Computed values

When CoFe [Amm2, no. 38] (uniaxial strain ∥ [001]: -1.5%) is calculated with PBEsol, the calculated bandgap energy is 0.00 eV. In experiments on unstrained CoFe (phase not stated), the band gap is 0 eV (metallic, no gap).